formula & space group & case & theory & remark & result \\
\hline
(001)-oriented m-ZrO2 (P21/c) between two rhodium (110) electrodes shorted to each other & - & 8 cation planes, same lattice as the polar phase, twofold axis a lying along the polar phase's long axis, fcc Rh electrodes strained onto the film, abrupt monodomain & r2SCAN+rVV10 & the same calculation in HSE06 missed its lab check & electron barrier (mean of both interfaces) 1.39 eV; hole barrier (mean of both interfaces) 2.80 eV \\
hydroxylated α-Al2O3(0001) (15.3 bridging OH/nm²) & - & band of the bend of OH bonded to two Al (mixed with the bend of CH bonded to two C and Ru; the highest in wavenumber of 3 such; one mode per cell) at the reacting site after the step Ru(chd)(CO)3 → Ru(chd)(CO)2* + CO (chd = 1,3-cyclohexadiene), supercell cross-section 1.4 nm² & rev-vdW-DF2 & not checked against measurements; the product may have lower forms & infrared intensity (per cell, field normal to the surface) 1.3 km/mol \\
Hf(CH3)2Cp2 adsorbed on Si-terminated HfSi(210) (axes b < c < a) & - & - & rev-vdW-DF2 & - & zero-point energy change on adsorption 0.02 eV; net Bader charge on the adsorbate -0.06 e; work function change on adsorption (one adsorbate per 2.14 nm²) -0.88 eV; highest harmonic wavenumber of the adsorbate 3152 cm-1 \\
(0001)-oriented α-quartz (SiO2) with 9.7 × 10¹⁴ geminal surface hydroxyls per cm² & - & etch step (*O)SiF3 + CH3F(g) → *OCH3 + SiF4(g) (CH3F breaking the last Si-O back bond; once the site has reacted with 1 HF), supercell cross-section 1.44 nm² & HSE06-D3(BJ)//r2SCAN+rVV10 & r2SCAN+rVV10 missed its lab check on barriers; other bonds change too & activation barrier (from the adsorbed state) 4.34 eV; transition-state energy (relative to the separated reactants) 3.99 eV; reverse barrier (from the adsorbed products) 3.89 eV \\
an extra Sn atom in phosphosilicate glass with one P to eight Si & - & charge 0, mean over cells' lowest sites & PBEsol on r2SCAN geometries & not checked against measurements; the glass is a bond-switching model & solution energy (against bulk Sn) 1.44 eV; solution energy (against a free Sn atom) -2.13 eV \\
post-reactive complex for SiH2Br2 + AlH3 → SiH3Br + AlH2Br (ligand exchange, gas phase) & - & singlet spin state & ωB97X-D3(BJ) & - & entropy at 298 K and 1 bar relative to the separated reactants -128.1 J/(mol K); Br-Al distance (additional bond between the two reactants) 2.62 Å; Br-Al Mayer bond order (additional bond between the two reactants) 0.39; total Hirshfeld charge on the first reactant's atoms 0.06 e \\
(0001) face of beta-Si3N4 bearing 6.0 fluorine atoms and 6.0 NH groups per square nanometer & - & etch step (*N)2SiF2 + H2O(g) → (*N)SiF2(OH) + *NH (H2O breaking the Si-N back bond; once the site has reacted with 1 HF; the site also has a dative bond to *NH2), supercell cross-section 1.50 nm² & RPBE//r2SCAN+rVV10 & not checked against measurements; other bonds change too & reaction energy (from the separated reactants to the product) -0.98 eV; reaction energy (from the separated reactants to the product, at the best site found) -1.19 eV \\
layered hexagonal (held flat) GaN with Zn on 8.33% of the cation sites and Hf on 8.33% of the cation sites & - & clamped to the wurtzite phase's (0001) plane at +2% biaxial strain, one quasi-random Ga40Zn4Hf4N48 cell & r2SCAN+rVV10 & - & mean Bader charge of Ga 1.70 e; mean Bader charge of Zn 1.13 e; mean Bader charge of Hf 2.37 e; mean Bader charge of N -1.70 e \\
amorphous Ga-Zn oxide (Ga:Zn = 1:5) & - & O atom (neighbours Zn at 1.94 Å (which has 4 O), Zn at 1.97 Å (5 O), Zn at 1.99 Å (4 O), Zn at 2.06 Å (4 O)), defect-free, quenched sample 6 & r2SCAN & not checked against measurements; a learned potential made the glass & initial-state O 1s binding-energy shift (relative to its element's mean in the defect-free film) 0.06 eV \\
a parallel bilayer of CdCl2 in AbC AbC stacking & - & sites lettered from the bottom, anions in capitals & rev-vdW-DF2 & not checked against measurements & interlayer spacing between the facing atomic planes 2.956 Å; interlayer shear mode of rigid layers 16.3 cm-1; interlayer breathing mode of rigid layers 30.6 cm-1 \\
iridium & #225 & random distribution of Mo on the Ir sublattice, 5.8 for every 100 atomic sites of the perfect crystal & PBEsol & - & typical distance from Mo to the nearest Mo 3.48 Å; typical distance from Mo to the nearest Ir 2.67 Å; typical distance from Ir to the nearest Ir 2.69 Å \\
titanium carbide & #225 & Ga atom occupying a Ti lattice site, chemical potentials bounded by the elemental phases or spontaneous vacancy formation, competing compounds not considered & PBEsol on r2SCAN geometries & not checked against measurements & solution energy (Ti-rich, Ga from bulk Ga) 4.46 eV; solution energy (C-rich, Ga from bulk Ga) 3.79 eV \\
MoCl4 on CO/Mo(321) at a precoverage of 7.2 CO/nm² & - & cell cross-section 1.11 nm^2 & RPBE//rev-vdW-DF2 & the same calculation in rev-vdW-DF2 missed its lab check on clean surfaces; the layer rearranges into a higher form than its reference, and a lower one may exist & adsorption energy (negative if bound) -1.17 eV \\
CH3CH2OH* → CH2CH2OH* + H* on Ru(0001) with 2.9 trimethylenemethane units per nm² preadsorbed & - & 1.02 nm² cell, tmm: trimethylenemethane & harmonic transition-state theory on RPBE//rev-vdW-DF2 & - & log10 of the forward rate constant in s⁻¹ (200 °C) -17.9; log10 of the forward rate constant in s⁻¹ (300 °C) -13.0; log10 of the forward rate constant in s⁻¹ (400 °C) -9.5; log10 of the backward rate constant in s⁻¹ (300 °C, per site at unit coverages) 6.1; log10 of the reaction probability per collision from the gas (300 °C, if the layer doesn't block it) -29.6 \\
F/AlN(0001) at θ = 0.75 F per surface Al & - & C atom (bonded to 3 H and Si) of intact adsorbed SiMe3Cl, adsorbate coverage of 1.00 per nm² & PBEsol ΔSCF on r2SCAN+rVV10 geometries & its lab check passed, but had no case like this; the slab has an unscreened polarization field; the slab's own field lowers the top's lines by roughly 0.55 eV against the substrate's; at best metastable, as a reacted form is lower; a bond of the surface opens & core-level C 1s binding energy (from the vacuum level of the adsorbate-free surface, calibrated to one measured line) 290.79 eV \\
wurtzite GaN with 4.17% Li and 4.17% Ta on the cation sublattice & - & zero external stress, random alloy modelled by one Ga44Li2Ta2N48 SQS & r2SCAN+rVV10 & not checked against measurements & lattice constant a 3.193 Å; lattice constant c 5.178 Å \\